First-principles data

LC-ωPBE-D3(BJ)/SMD//B3LYP-D4 predicts that aqueous-phase silicon–nitrogen bond cleavage by HF with participation of H₃O⁺ in hydrogen-rich nitride or polysilazane modeled as the SiH₃–NHSiH₃ cluster (3 further explicit waters, etchant at 1 mol/L, its parts already together, associative path) (remark: this method missed its lab check; the change with temperature is unreliable; ωB97M-V's Si-N barriers are far below those from measured etch rates) has a log₁₀(k_TST/s⁻¹) per bond (80 °C, [preassociated etchant] = 1 M) of 7.4.